DFT results

beryllium selenide (110) (F-43m) on aluminum tetraoxycarbide (110) (Cmc21); r²SCAN+rVV10; ideal work of separation: 0.898 J/m2; shortest interatomic distance across the interface: 1.55 angstrom; interface dipole: -0.288 eV
Ti5Si4(001) (P41212) on titanium nitride (100) (Fm-3m); r²SCAN+rVV10; ideal work of separation: 2.46 J/m2; shortest interatomic distance across the interface: 1.90 angstrom; contact potential difference V_CPD: 0.740 eV
lanthanum oxychloride (001) (P4/nmm) on gallium arsenide (100) (F-43m); r²SCAN+rVV10; ideal work of separation: 0.490 J/m2; shortest interatomic distance across the interface: 2.82 angstrom; interface dipole: -0.114 eV
titanium disilicide (010) (Cmcm) on SrMg2N2(10-11) (P-3m1); r²SCAN+rVV10 (remark: this method failed a lab check: work of separation); ideal work of separation: 1.48 J/m2